Computed values

| Crystal | Case | Theory | Remark | Result |
|---|---|---|---|---|
| a free-standing (011) film of 5 cation layers cut from polar orthorhombic (Pca21) Hf0.5Zr0.5O2 | polar axis c, Hf and Zr in alternate planes, bare | one-shot HSE06 on r²SCAN+rVV10 orbitals and geometries | not checked against measurements; it may have no barrier to the lower form; only metastable; the k-mesh can miss a band edge | ionisation energy EI on the P+ side 5.62 eV; ionisation energy at the polarisation's negative face 7.04 eV; electron affinity (positive polarization face) 1.42 eV; electron affinity (EA) on the face with negative polarisation charge 2.84 eV; computed E_gap (counting any surface states) 4.20 eV |
| antipolar Pbca HfO₂ (211) slab in vacuum (5 cation layers) | hkl for a 10.0 × 5.2 × 5.0 Å cell, ε_biax = +1.5%, bare | one-shot HSE06 on r²SCAN+rVV10 orbitals and geometries | this method missed its lab check; the k-mesh can miss a band edge | ionization energy from the bulk VBM averaged over both surfaces 8.21 eV |
| unsupported 8-cation-layer ZrO₂ (112) slab cleaved from the tetragonal P42/nmc phase | atomic oxygen chemisorbed as peroxide, 1 per side in each 37 Å² surface cell, axes of the 3.6 × 3.6 × 5.2 Å cell | r²SCAN+rVV10 | not checked against measurements; the k-mesh can miss a band edge | average ionization potential of the two surfaces 6.65 eV; electron affinity averaged over both surfaces 2.88 eV; computed E_gap (counting any surface states) 3.78 eV |
| a free-standing (001) film of 6 cation layers cut from anatase (I41/amd) TiO2 | 2×2 cell, with 8 H2O taken up on each face per 57 Å² cell | r²SCAN+rVV10 | the same calculation in HSE06 missed its lab check; some molecules are loosely bound and turn easily; sensitive to the arrangement of H; the k-mesh can miss a band edge | ionization energy from the bulk VBM averaged over both surfaces 6.42 eV |
| (100)-oriented freestanding β-Ga₂O₃ (C2/m) film 6 cation layers thick | indexed on a 12.2 × 3.0 × 5.8 Å cell, 2×1 cell, with 2 × (O replaced by 2 F) on each face per 35 Å² cell | r²SCAN+rVV10 | not checked against measurements; the k-mesh can miss a band edge | average ionization potential of the two surfaces 9.41 eV; electron affinity averaged over both surfaces 6.28 eV; computed E_gap (counting any surface states) 3.12 eV |